When a sheet of WSe2 is calculated with rev-vdW-DF2, the electron affinity is 3.70 eV.

When a (110) film of HgTe (about 12 Å thick, with S for the outermost Te) is calculated with DFT (PBEsol), the mean distance to the nearest neighbour is 2.660 Å, the height between the outermost atoms is 8.787 Å and the distance from a replaced site to the nearest atom of the rest of the film is 2.548 Å.

When In2SiGeO7 [No. 8] is calculated with DFT (PBE), the energy of mixing from In2Si2O7 and In2Ge2O7 in the C2/m structure is 5.121 meV/atom.

We ran DFT (PBE) on LaNaOSe [No. 160] and found that its formation energy is -2.11 eV per atom.

We ran DFT (PBEsol) on Cu(Ni) (site 2 of 2) in AgNiCo2 [No. 156] (12.5% Cu doping) and found that its density of states within about 0.4 eV of the Fermi level is 1.052 states/eV per atom, its spin polarisation near the Fermi level is -69.49 %, its net spin moment of the cell is 31.6 μB and its largest spin moment on one atom is 1.742 μB.

We ran PBE+D3(BJ) on a sheet of Pt4SeS5Te2 and found that its energy of mixing from Pt2Se3Te and Pt2S3Te as such sheets is 8.028 meV/atom.

We ran r2SCAN meta-GGA on neutral V(Ga) in zinc-blende GaSb [No. 216] (32 atoms/cell) (remark: doubtful) and found that its net spin moment of the cell is 0.000 μB and its largest spin moment on one atom is 0.000 μB.

We ran vdW-DF2 on Bi(Sn) in ordered Sn0.5Ge0.5O2 [No. 113] (site fraction 1/4) (remark: doubtful: it includes the strain energy of another functional's geometry) and found that its substitution energy is 2.33 eV.

We ran PBE+D3(BJ) on neutral Zn(In) in cubic In2ZnS4 (28 atoms per supercell, pure elements as reference) (remark: doubtful: it includes the strain energy of another functional's geometry) and found that its formation energy is 1.35 eV.

We ran rSCAN on the (001) surface of BaSi [Cmcm] (10.2 Å film) (remark: doubtful: it includes the strain energy of another functional's geometry) and found that its surface energy is 0.52 J/m².

When ZnCdRh4O8 [F-43m] is calculated with SevenNet-l3i5 (machine-learned potential), the shear modulus (Hill average) is 29.23 GPa, the Young's modulus (Hill average) is 82.75 GPa, the highest zone-centre vibration of the computed cell is 601.7 cm⁻¹, the energy of mixing from ZnRh2O4 and CdRh2O4 in the Fd-3m structure is 14.7 meV/atom, the Poisson's ratio (Hill average) is 0.415 and the longitudinal speed of sound in a polycrystal is 5.384 km/s.

When the (010) surface of δ-CsPbI3 [Pnma] (4.8 Å film) is calculated with DFT (PBEsol), the mean distance to the nearest neighbour is 3.133 Å, the distance between the film's outermost nuclei is 5.340 Å and the shortest distance between two atoms is 2.940 Å.

We ran DFT (PBEsol) on ordered Hf0.5Zr0.5O2(010) surface [No. 7] (10.1 Å thick film) and found that its calculated smallest direct gap is 3.522 eV.

We ran DFT (PBE) on TaGe2Sb(11-20) surface [No. 160] (3.7 Å thick film) and found that its electron affinity is 4.29 eV.

We ran BLYP on a sheet of Bi3SbS6 (remark: doubtful) and found that its ionization energy is 5.27 eV.

We ran PBE+D3(BJ) on Sn2PtS2Se4 [Cm] and found that its volume is 22.8 Å³ per atom.